DFT results

Q: What does harmonic transition-state theory on r2SCAN+rVV10//rev-vdW-DF2 give for the conversion of adsorbed Ru(acac)3 into adsorbed Ru(acac)2 plus adsorbed acac on Ru(10-15) covered beforehand with 4.1 CH3 per nm² (1.69 nm² cell, acac: acetylacetonate) (remark: the same calculation in rev-vdW-DF2 missed its lab check on clean surfaces' barriers; may be too fast, as any rise to the separated fragments isn't counted)?
A: The log10 of the forward rate constant in s⁻¹ (200 °C) is 10.4, the log10 of the forward rate constant in s⁻¹ (300 °C) is 10.6 and the log10 of the forward rate constant in s⁻¹ (400 °C) is 10.8.